BaSn₂O₃ [C2/c], under an applied pressure of 0.5 GPa by mBEEF => calculated energy band gap 1.38 eV